DFT results

At the PBEsol ΔSCF on r²SCAN geometries level, zinc incorporated on the boron sublattice in c-BN (charge -1, atom: B with 4 N at 1.50 to 1.59 Å, 2.6 Å from the defect) (remark: such values missed their lab check, which had only other elements) shows a B 1s XPS chemical shift relative to the defect-free host of -0.75 eV. At the HSE06 hybrid DFT level, an O atom (bonded to 3 Al at 1.78 to 1.83 Å; 5.3 Å into the amorphous Al2O3 from the interface) in a stack of amorphous Al2O3/amorphous InGaZnO4 heterostructure (remark: one small model of the interface) shows an IAO partial charge on O in the ground state of -0.89 e. According to r²SCAN on HSE06 geometries, N on O's site next to a vacancy of La in hexagonal La2O3 (P-3m1) (charge +1, spin 1/2, on the O site with 4 La at a mean 2.39 Å, about C1 symmetry, nucleus: La with 7 O at 2.35 to 2.61 Å and 1 N at 2.96 Å, 2.96 Å from the atom with the most spin) (remark: the isotropic part lacks core polarization) has a ¹³⁹La isotropic hyperfine coupling constant of 24.9 MHz and an axial component T of the ¹³⁹La A-tensor (A∥ = a_iso + 2T) of 1.53 MHz. According to PBEsol ΔSCF on r²SCAN+rVV10 geometries, a Cl atom (bonded to Si of the surface; one of 2 alike) of reacted HfCl4 (split into Cl2Hf (on N and Si) and 2 × Cl (on Si)) on bare β-Si3N4(10-10) (coverage 0.76 per nm²) (remark: its lab check passed, but had no case like this; other products may be lower) has an E_B(Cl 2p3/2) (adsorbate-free surface E_vac = 0, calibrated to one experimental line) of 205.38 eV. According to PBEsol ΔSCF on r²SCAN+rVV10 geometries, an N atom (in C3H2CoNO4; bonded to H, O and Co, and to Ru of the surface) of reacted Co(CO)3(NO) (turned into C3HCoNO4 (with H from the slab, on H and Ru)) on Ru(0001) fully covered with fcc-site H (coverage = 0.99/nm2) (remark: its lab check passed, but had no case like this; other products may be lower) has a N 1s core-level binding energy relative to E_F (calibrated against one experimental peak) of 399.50 eV. According to rev-vdW-DF2//r²SCAN+rVV10, the reaction O-H* + MoO2Cl2 → O-MoO2Cl* + HCl at a full inhibitor layer of bis(dimethylamino)dimethylsilane (bound by SiMe2(NMe2)2 + H* → SiC4H12N* + C2H7N; 2.1 per nm²), less one molecule per cell, on amorphous SiO2 surface with an OH density of 4.1 nm⁻² (1.45 nm² of surface per supercell) (remark: not checked against measurements; a higher saddle may lie on the way; an unconfirmed saddle; one patch of a glass that a learned potential made; the reference layer relaxed to a lower form; the slab has a lower form) has an E_TS relative to the separated reactants of 0.28 eV and an energy barrier with respect to the adsorbed state of 0.84 eV. According to r²SCAN+rVV10, TiCl4 on clean β-Ga2O3(010) (molecular adsorbate, areal density 0.73 nm⁻²) (remark: partly dissociated, with a bond stretched by over 18%; the surface is metastable, as it has a lower form; a bond of the surface opens) has a deformation energy of the substrate of 2.20 eV, a ΔE_def of the adsorbate of 3.73 eV, an interaction term of the adsorption energy, with adsorbate and surface in their deformed geometries of -9.33 eV, a non-local dispersion part of the adsorption energy of -0.53 eV, a ΔZPE of adsorption of 0.04 eV and a highest harmonic wavenumber of the adsorbate of 464 cm⁻¹. According to ωB97X-D3(BJ), gaseous GaMeBr (name: bromo(methyl)gallium) has a net atomic charge of gallium in the Hirshfeld scheme of 0.34 e, a methyl ligand charge (Hirshfeld) of -0.10 e, a net atomic charge of bromine in the Hirshfeld scheme of -0.24 e, a Ga Hirshfeld spin population of 0.68, a Hirshfeld spin on the Me ligand of 0.20 and a Br Hirshfeld spin population of 0.12. According to HSE06 ΔSCF on r²SCAN geometries, a Ga atom (with a share of the trapped electrons; neighbours O at 1.82, 1.89 and 2.00 Å; nearest metal Zn at 2.39 Å; 3.39 Å from the defect) at interstitial H (charge -1; as a hydroxyl; nearest metals Ga at 2.4 Å, Zn at 2.5 Å, Zn at 2.5 Å, Zn at 2.6 Å and Zn at 3.0 Å) in amorphous GaZnO_x (Ga/Zn = 1/5) (remark: not checked against measurements; a learned potential made the glass; it may ionize in a larger cell; metals trap two of the electrons, and in HSE06 such forms are almost never as stable as charge +1; includes a lasting rearrangement of the glass; without the cell's charged background, about 0.2 eV higher per unit of positive charge) has a Ga 2p BE shift vs. mean Ga BE of the defect-free film of -0.71 eV. According to ωB97M-V//ωB97X-D3(BJ), the NCO⁺ + TeCl + 2e⁻ fragmentation channel of gas-phase TeCl(NCO) under electron impact (remark: not checked against measurements) has an E_th (thermochemical, 0 K) of 14.10 eV. At the rev-vdW-DF2 level, *Ni(CO) → *Ni + *CO on Ni(111) (remark: this method puts whole depositions too far uphill) shows a Δ_rE for separately adsorbed species of -0.03 eV. At the r²SCAN+rVV10 level, the band of the Hf-F stretch of F bonded to three Hf (mixed with the skeletal bend at Hf bonded to five F and four O; skeletal bend at Hf bonded to four F and three O; 5 modes per cell) on fluorinated monoclinic HfO2(-111), with 18.3 F per nm² (1.3 nm² cell) (remark: less sure, as it couples to atoms that were held) shows a weight of the assigned motion in the band of 60 %.